{"formula": "Au12In3Sn", "sg": "P4/mmm", "xc": "DFT-PBEsol", "D(E) averaged from about 0.4 eV below to about 0.4 eV above E_F [states/eV per atom]": 0.344}
{"formula": "orthorhombic CaCuO₂", "sg": "Cmmm", "case": "+3% biaxial strain in the (010) plane", "xc": "HISS", "volume [Å^3/atom]": 12.2}
{"formula": "C2H6Br5SeTa", "sg": "Cmc21", "case": "at 4 GPa", "xc": "r²SCAN+rVV10+SOC", "volume [Å^3/atom]": 16.3}
{"formula": "cubic Hf₁₅Ru", "sg": "Pm3̄m", "xc": "PET-OMat-S (machine-learned potential)", "formation energy per atom [eV/atom]": 0.03}
{"formula": "tetragonal Y₁₂AlSn₃", "sg": "P4/mmm", "case": "+3.38% shear strain between [110] and [001]", "xc": "TM", "D(E) averaged from about 0.4 eV below to about 0.4 eV above E_F [states/eV per atom]": 1.310}
{"formula": "triclinic C₅H₆N₂O₅", "sg": "P1̄", "case": "-1.2% biaxial strain in the (001) plane", "xc": "HSE06+D3(BJ)", "calculated minimum direct band gap [eV]": 3.709, "directional harmonic mean hole mass ⟨1/m_h*⟩⁻¹ [m0]": 2.111}
{"formula": "tetragonal NaCd₂InSe₄", "sg": "I4̄2m", "xc": "DFT-HSE06", "calculated minimum direct band gap [eV]": 1.886}
{"formula": "tetragonal Hf₃MnPd₁₂", "sg": "P4/mmm", "case": "+3% shear strain between [001] and [110]", "xc": "PBEsol+DMFT", "calculated VBM–CBM gap [eV]": 0.00}
{"formula": "Ti3FeTe6", "sg": "R-3", "xc": "vdW-DF-cx", "remark": "doubtful: it includes the strain energy of another functional's geometry", "formation energy per atom [eV/atom]": -0.60}
{"formula": "monoclinic Pb₂CoWO₆", "sg": "C2/m", "xc": "PBEsol+SOC", "D(E) averaged from about 0.2 eV below to about 0.2 eV above E_F [states/eV per atom]": 0.473, "largest single-site spin moment (m_max) [μ_B]": 2.588, "max. abs. orbital moment on a single atom [μ_B]": 0.188}
{"formula": "2H-TaS₂", "xc": "r²SCAN+D3(BJ)", "D(E) averaged from about 0.2 eV below to about 0.2 eV above E_F [states/eV per atom]": 0.758, "energy difference ΔE with respect to the P42/mnm phase [meV atom⁻¹]": -147.2}
{"formula": "hexagonal Sr₂NiAg", "sg": "P6₃/mmc", "xc": "MACE-MPA-0 (machine-learned potential)", "formation energy per atom [eV/atom]": -0.09}
{"formula": "tetragonal Fe₅Ga₂Ge", "sg": "I4/mmm", "xc": "MACE-MPA-0 (machine-learned potential)", "formation energy per atom [eV/atom]": -0.10}
{"formula": "trigonal W₃ZrS₇Te", "sg": "P3m1", "case": "+1.6% biaxial strain in the (0001) plane, other dimensions held", "xc": "GFN1-xTB (tight binding)", "remark": "doubtful: the gap is so narrow that the bands may be crossed or inverted", "calculated minimum direct band gap [eV]": 0.415}
{"formula": "trigonal Mo₂W₂S₇Te", "sg": "P3m1", "case": "-0.8% uniaxial strain along [11-20]", "xc": "HSE06+D3", "calculated VBM–CBM gap [eV]": 1.04}
{"formula": "anti-La2O3-type Mg₃N₂", "case": "-3% biaxial strain in the (11-20) plane", "experiment": "unstrained Mg3N2 (anti-bixbyite, Ia-3): band gap 2.8 eV", "xc": "DFT-HSE06", "calculated minimum direct band gap [eV]": 3.048, "directional harmonic mean hole mass ⟨1/m_h*⟩⁻¹ [m0]": 0.492, "energy relative to the unstrained structure [meV atom⁻¹]": 14.28, "average in-plane normal stress (+ tensile, − compressive) [GPa]": -6.915}